r²SCAN+rVV10 run on Tl2Ag2TeS (Pmn21) finished: bulk elastic modulus = 50 GPa
DFT-PBE run on YMn2B2 (I4/mmm) finished: computed band-gap energy = 0.00 eV
r²SCANh run on Li3As (P63/mmc) finished: computed minimum direct band gap = 2.83 eV, volumetric mass density = 2.50 g/cc; vs experiment: density = 2.42 g/cm³ (hexagonal, calculated density)
r²SCAN+rVV10 run on hexagonal RbZnP (P6_3/mmc, No. 194) finished: E_f = -0.55 eV/atom
r²SCAN+rVV10 run on tetragonal Cs2MgSiSe4 (I-42m, No. 121) finished: computed band-gap energy = 3.32 eV
DFT-PBEsol run on orthorhombic ordered Mg0.75Cd0.25S (Pmn2_1, No. 31), compare: mixture finished: volume V from the PBE functional revised for solids (PBEsol) = 23.07 Å³/atom, PBEsol formation energy = -1.223 eV/atom
DFT (r2SCAN) run on monoclinic KCoS2 (P2_1/c, No. 14) finished: net spin moment = 0.00 μB/atom
r²SCAN+U run on monoclinic Li3Cu2FeO6 (C2/m, No. 12) finished: volumetric mass density = 4.74 g/cc, signed distance to the hull of all other phases (positive above) = 28 meV atom⁻¹